(2,4-dimethylpentadienyl)(ethylcyclopentadienyl)ruthenium adsorbed on bare W(110), molecularly adsorbed at 0.88 per nm² by vdW-DF2 (remark: the same calculation in r2SCAN+rVV10 missed its lab check; partly dissociated, with a bond stretched by over 18%) => binding energy to the surface (negative if bound) -2.53 eV
amorphous InGaZnO4 (cooled at 3 K/ps), In atom (bonded to 6 O at 2.09 to 2.37 Å), defect-free, quenched sample 7 by HSE06 on r²SCAN geometries (remark: such values missed their lab check, which had only other elements; a learned potential made the glass) => ¹¹⁵In quadrupolar coupling constant C_Q 131 MHz
gaseous HfCl3(dmp), name: trichloro(3-dimethylaminopropyl)hafnium by r²SCAN-D4//ωB97X-D3(BJ) (remark: not checked against measurements) => IP_vert 8.89 eV, adiabatic ionisation energy 7.72 eV, EA_ad 0.33 eV, anion VDE 1.03 eV
amorphous Ta2O5 with 4.7 OH per nm², reaction [C2H3O2]H* + Ru(EtCp)2 → [C2H3O2]Ru(EtCp)* + EtCpH (Ru(EtCp)2 = bis(ethylcyclopentadienyl)ruthenium) at a full inhibitor layer of acetic acid (bound by AcOH + OH* → C2H3O2* + H2O; 3.9 per nm²), 1.27 nm² cell, gas at 10 Pa by transition-state theory on HSE06-D3(BJ)//r²SCAN+rVV10 (remark: not checked against measurements; one patch of a glass that a learned potential made; the reference layer relaxed to a lower form; the slab has a lower form; with estimated vibrations) => Arrhenius activation energy of the reaction from the adsorbed state at 250 °C 1.79 eV, log10 of the rate constant from the adsorbed state in s⁻¹ at 250 °C -3.5, log10(k_−1/s⁻¹) for the reverse step at 250 °C 8.0, Arrhenius activation energy of the gaseous product's desorption step, 250 °C 0.67 eV, log10 of the desorption rate constant of the gaseous product in s⁻¹ at 250 °C 8.5, log10 of the reaction probability at 250 °C -14.2
reaction TaF2Cl3(g) → TaFCl3(g) + F(g) by ωB97M-V//ωB97X-D3(BJ) (remark: not checked against measurements) => bond dissociation energy at 0 K 5.51 eV
gaseous MgCl(OEt), name: chloro(ethoxo)magnesium by ωB97M-V//ωB97X-D3(BJ) => Mg 3s contribution to the orbital occupied by the extra electron at the optimized anion geometry 63 %, Cl 3p contribution to the orbital occupied by the extra electron at the optimized anion geometry 6 %, residual weight of the relaxed anion's extra-electron orbital after projecting out the occupied free-atom shells 26 %, root-mean-square (RMS) radius of the orbital occupied by the extra electron in the geometry-optimized anion 2.3 Å
gas-phase reaction HfCp2Cl2 + C6H5OH → Hf(OC6H5)CpCl2 + CpH, second reactant: a molecular model of a phenolic hydroxyl; surface modeled: an oxidised carbon mask, or a resist by transition-state theory with Eckart tunneling on PBE0-D3(BJ)//ωB97X-D3(BJ) (remark: not checked against measurements; part of the path wasn't followed, so the barrier may be higher) => common logarithm of the high-pressure limiting rate coefficient in cm³ molecule⁻¹ s⁻¹ at 100 °C -24.3, common logarithm of the high-pressure limiting rate coefficient in cm³ molecule⁻¹ s⁻¹ at 200 °C -22.7, common logarithm of the high-pressure limiting rate coefficient in cm³ molecule⁻¹ s⁻¹ at 300 °C -21.5, common logarithm of the high-pressure limiting rate coefficient in cm³ molecule⁻¹ s⁻¹ at 400 °C -20.7
reaction TaClBr⁺(g) → TaCl⁺(g) + Br(g) by ωB97M-V//ωB97X-D3(BJ) (remark: not checked against measurements) => dissociation energy D_0 4.12 eV
the gas-phase dissociation CFClBr2⁺ (rearranged) → CClBr2⁺ + F by ωB97M-V//ωB97X-D3(BJ) (remark: not checked against measurements) => dissociation energy D_0 1.99 eV
S_1 on Co(0001) by RPBE (remark: the same calculation in r2SCAN+rVV10 missed its lab check on barriers) => ΔE_hop, easy direction 0.204 eV
Si, interstitial Co, charge +1, spin 1, about Td symmetry, nucleus: Si with 4 Si at 2.35 to 2.36 Å, 4.52 Å from the atom with the most spin, mean of 12 alike by r²SCAN on HSE06 geometries => Voronoi spin population of the atom 0.009 electrons
monoclinic HfO2 (P21/c), P on Hf's site, charge -1 by r²SCAN (remark: such values missed their lab check, which had only other elements) => Hf 4f initial-state CLS (binding-energy scale, perfect-crystal reference) of one atom at a distance of 3.0 Å from the defect centre 0.06 eV, Hf 4f initial-state CLS (binding-energy scale, perfect-crystal reference) of one atom at a distance of 3.3 Å from the defect centre -0.08 eV, Hf 4f initial-state CLS (binding-energy scale, perfect-crystal reference) of one atom at a distance of 3.4 Å from the defect centre -0.15 eV, Hf 4f initial-state CLS (binding-energy scale, perfect-crystal reference) of one atom at a distance of 3.5 Å from the defect centre -0.05 eV, Hf 4f initial-state CLS (binding-energy scale, perfect-crystal reference) of one atom at a distance of 3.6 Å from the defect centre -0.33 eV
Fe on Pd(110) in pseudomorphic registry by rev-vdW-DF2 (remark: the same calculation in r2SCAN+rVV10 missed its lab check on wetting) => energy cost per film atom of growing monolayer 1 from strain-free bulk metal (negative when wetting is favoured) -0.02 eV, formation energy per atom of monolayer 2 relative to the unstrained bulk metal 0.65 eV, formation energy per atom of monolayer 3 relative to the unstrained bulk metal -0.05 eV, formation energy of the first monolayer per unit area, from the bulk metal and the bare substrate -0.02 J m-2, E_b(1 ML) = (E_slab + N E_atom − E_ML/slab)/N 5.05 eV, energy per atom to bury the first monolayer beneath the top substrate layer -0.23 eV
clean Mo(110), Cl atom (in ClTi; bonded to Ti, and to Mo of the surface) of the adsorbed product of the step TiCl2* → TiCl* + Cl* (earlier: TiCl4 dissociates at its bond to Cl, then the fragment gives Cl to the face), 0.89 nm⁻² coverage by PBEsol ΔSCF on r²SCAN+rVV10 geometries (remark: not checked against measurements; the product may have lower forms) => Cl 2p3/2 BE shift (after adding the work function of the surface without adsorbates, reference: Cl attached to Ti in TiCl4 vapor) -2.35 eV
scission of surface-bound Al(C2H5)Cl2 into surface-bound AlCl2 and C2H5 on the Al/Ir termination of IrAl(110) by r²SCAN+rVV10//rev-vdW-DF2 (remark: this method puts whole depositions too far uphill) => Δ_rE for separately adsorbed species -0.27 eV
free-standing ZrO2 slab (parent phase: tetragonal P42/nmc, orientation: (100), cation layers: 8), both surfaces with 1 × (2 Cl in place of one O) per 37 Å² cell each, indexed to a 3.6 Å × 3.6 Å × 5.2 Å cell by r²SCAN+rVV10 (remark: not checked against measurements) => average bond length d_avg in cation layer 1 from the surface (mean of both sides of the slab) 2.168 Å, average bond length d_avg in cation layer 2 from the surface (mean of both sides of the slab) 2.170 Å, average bond length d_avg in cation layer 3 from the surface (mean of both sides of the slab) 2.167 Å, average bond length d_avg in cation layer 4 from the surface (mean of both sides of the slab) 2.161 Å